* AgZnInSe$_3$ in Cm, thallium replacing indium, 1 in 6: HSE06 energy of substitution 1.11 eV
* Ca$_2$MgPd$_3$As$_4$ in P$\bar{4}$m2, platinum replacing palladium (4-fold site), 1 in 12: TM (remark: doubtful: it includes the strain energy of another functional's geometry) energy of substitution 0.11 eV
* Sc$_4$Ir$_3$Ni in I4/mmm, iron replacing iridium (site 1 of 2), 1 in 12: r2SCAN energy of substitution 2.63 eV
* NbAu$_2$ in P6/mmm, cadmium replacing niobium, 1 in 9: r2SCAN+SOC (remark: doubtful) energy of substitution 0.97 eV